## Si(110), with one H on each top Si atom, etch step (*Si)(*SiH)2Si(OCH3) + H2O(g) → (*Si)(*SiH)Si(OCH3)(OH) + *SiH2 (H2O breaking the Si-Si chain bond), 1.25 nm² cell
r2SCAN+rVV10 results
change in the cell's outward dipole (at the transition state, from the surface before the step): 0.00 e Å
Hirshfeld charge of the reacting O atom (at the transition state): -0.23 e
Hirshfeld charge of the reacting H atom (at the transition state): 0.02 e
change in the cell's outward dipole (with the products adsorbed, from the surface before the step): -0.03 e Å

## SiO<sub>2</sub> (amorphous) with 2.1 × 10¹⁴ OSiMe3/cm² and 2.1 × 10¹⁴ OH/cm², etch step (*O)3Si(OSi(CH3)3) + HCl(g) → (*O)3SiCl + Si(CH3)3(OH)(g) (HCl replacing OSi(CH3)3), initial coordination shell of the reacting Si: 4 O at 1.59, 1.61, 1.65 and 1.65 Å, scissile bond 1.59 Å, supercell area 1.45 nm²
r2SCAN+rVV10 results
remark: one patch of a glass that a learned potential made; one site of one small amorphous model
change in the cell's outward dipole (after the step, with any gaseous product gone, from the surface before the step): -0.12 e Å